Computed values

| Crystal | Space group | Case | Method | Remark | Formation enthalpy [eV] |
|---|---|---|---|---|---|
| GaLuO3 | C2/m, no. 12 | neutral native Ga interstitial, 30-atom cell, from the pure elements | r²SCAN | doubtful: it includes the strain energy of another functional's geometry | 3.23 |